First-principles data

SrCaPbSnO6 (No. 8); DFT-PBE; mean distance from Sr to its 5 nearest neighbours: 2.563 Å; mean distance from Ca to its 5 nearest neighbours: 2.418 Å
Ba2Sr2BiSb (Imm2); DFT-PBEsol; mean distance from Sr to its 5 nearest neighbours: 3.600 Å